Calculated properties

Task: estimate the LAK result for a nanosheet of GaInSe2 (ε_biax = +2.25% in plane).
Answer: energy relative to the unstrained cell 7.973 meV/atom and mean in-plane stress, positive in tension 1.623 N/m